DFT results

crystal & case & theory & remark & result \\
\hline
hydroxylated m-HfO$_{2}$ (001) with bridging OH at 7.6 per nm² & recoil ejection of O from the surface, kick along the outward normal to the O atom, which has 2 O-Hf bonds to the surface and lies 0.78 Å below the highest atom, 1.06 nm² cell at 0 K & HSE06 on r2SCAN geometries & not checked against measurements & frozen-atom removal energy (to take neutral O far away with every atom frozen) 9.36 eV \\
H-passivated Si(110) (initially one H per top-layer Si) with HCl added at a coverage of 3.2 nm⁻² & recoil ejection of SiHCl2 from the surface, kick along the outward normal to the group SiHCl2 as a whole, which has 1 Si-Si bond to the surface and whose Si lies 1.43 Å below the highest atom, 1.25 nm² cell at 0 K & PBEsol on r2SCAN geometries & the same calculation in r2SCAN missed its lab check on differences between elements' cohesive energies & frozen-atom removal energy (to take neutral SiHCl2 far away with every atom frozen) 2.99 eV \\
OH-terminated a-Al$_{2}$O$_{3}$, reconstructed, then dosed with HF at 0.9 nm⁻² & recoil ejection of AlF(OH) from the surface, kick along the outward normal to the group AlF(OH) as a whole, which has 2 Al-O bonds to the surface and whose Al lies 2.05 Å below the highest atom, 1.11 nm² cell at 0 K & RPBE on r2SCAN geometries & not checked against measurements; a learned potential made the glass & frozen-atom removal energy (to take neutral AlF(OH) far away with every atom frozen) 7.03 eV \\
amorphous SiO$_{2}$ with Si-CH$_{3}$ at a density of 4.1 nm⁻² & recoil ejection of Si from the surface, kick along the outward normal to the Si atom, which has 4 Si-O bonds to the surface and lies 5.60 Å below the highest atom, 1.45 nm² cell at 0 K & HSE06 on r2SCAN geometries & not checked against measurements; a learned potential made the glass & frozen-atom removal energy (to take neutral Si far away with every atom frozen) 21.21 eV \\
initially bare Ge(100), with buckled dimers (p(2×2)), then modified (added Cl: 12.5 per nm²) & recoil ejection of Cl from the surface, kick along the outward normal to the Cl atom, which has 1 Cl-Ge bond to the surface and is outermost, 1.28 nm² cell at 0 K & RPBE on r2SCAN geometries & the same calculation in r2SCAN missed its lab check on differences between elements' cohesive energies & frozen-atom removal energy (to take neutral Cl far away with every atom frozen) 3.24 eV \\
surface obtained by adding 4.8 F atoms per nm² to bare Mo(110) & recoil ejection of MoF2 from the surface, kick along the outward normal to the group MoF2 as a whole with ligands that it shared with its neighbours, which has 10 Mo-Mo and 4 F-Mo bonds to the surface and whose Mo lies 1.37 Å below the highest atom, 0.84 nm² cell at 0 K & PBEsol on r2SCAN geometries & the same calculation in r2SCAN missed its lab check on differences between elements' cohesive energies & frozen-atom removal energy (to take neutral MoF2 far away with every atom frozen) 11.88 eV \\
initially bare β-Si3N4(10-10), then modified (2 N replaced by 3 O: 6.0 per nm²) & recoil ejection of Si from the surface, kick along the outward normal to the Si atom, which has 4 Si-O bonds to the surface and lies 2.42 Å below the highest atom, 1.32 nm² cell at 0 K & RPBE on r2SCAN geometries & not checked against measurements & frozen-atom removal energy (to take neutral Si far away with every atom frozen) 18.86 eV \\
reconstructed, unterminated β-Ga$_{2}$O$_{3}$(010) slab & recoil ejection of Ga from the surface, kick 50° from the outward normal at a random open azimuth to the Ga atom, which has 4 Ga-O bonds to the surface and lies 0.29 Å below the highest atom, 1.37 nm² cell at 0 K & r2SCAN+rVV10 on r2SCAN geometries & not checked against measurements & frozen-atom removal energy (to take neutral Ga far away with every atom frozen) 11.38 eV \\
initially bare TiN(100), then modified (added H: 5.6 per nm²) & recoil ejection of TiH from the surface, kick along the outward normal to the group TiH as a whole with ligands that it shared with its neighbours, which has 4 Ti-N and 3 H-Ti bonds to the surface and whose Ti lies 2.37 Å below the highest atom, 0.71 nm² cell at 0 K & r2SCAN+rVV10 on r2SCAN geometries & not checked against measurements & frozen-atom removal energy (to take neutral TiH far away with every atom frozen) 9.13 eV \\
surface obtained by adding 1.5 I atoms per nm² to bare Cu(111) & recoil ejection of I from the surface, kick along the outward normal to the I atom, which has 3 I-Cu bonds to the surface and is outermost, 0.66 nm² cell at 0 K & r2SCAN meta-GGA & this method missed its lab check on differences between elements' cohesive energies & frozen-atom removal energy (to take neutral I far away with every atom frozen) 2.89 eV \\
GaN(0001) with 3/4 ML OH and 1/4 ML H$_{2}$O on the Ga top layer & recoil ejection of H2O from the surface, kick along the outward normal to the group H2O as a whole, which has 1 O-Ga bond to the surface and whose O lies 0.52 Å below the highest atom, 1.05 nm² cell at 0 K & r2SCAN meta-GGA & not checked against measurements & frozen-atom removal energy (to take neutral H2O far away with every atom frozen) 2.66 eV \\
OH-bearing amorphous InGaZnO$_{4}$ in reconstructed form, with OH exchanged for Cl at 3.4 per nm² & recoil ejection of InCl from the surface, kick along the outward normal to the group InCl as a whole, which has 4 In-O bonds to the surface and whose In lies 1.89 Å below the highest atom, 1.16 nm² cell at 0 K & RPBE on r2SCAN geometries & not checked against measurements; a learned potential made the glass & frozen-atom removal energy (to take neutral InCl far away with every atom frozen) 6.03 eV \\
(2×1)-reconstructed Si$_{0.5}$Ge$_{0.5}$(100) surface with every dimer atom capped by a single H & recoil ejection of SiH from the surface, kick along the outward normal to the group SiH as a whole, which has 2 Si-Ge and 1 Si-Si bonds to the surface and whose Si lies 1.50 Å below the highest atom, 1.22 nm² cell at 0 K & r2SCAN meta-GGA & not checked against measurements & frozen-atom removal energy (to take neutral SiH far away with every atom frozen) 6.76 eV \\
surface obtained by adding 1.1 Br atoms per nm² to bare Al(110) & recoil ejection of Br from the surface, kick along the outward normal to the Br atom, which has 1 Br-Al bond to the surface and is outermost, 0.90 nm² cell at 0 K & RPBE on r2SCAN geometries & the same calculation in r2SCAN missed its lab check on differences between elements' cohesive energies & frozen-atom removal energy (to take neutral Br far away with every atom frozen) 3.00 eV \\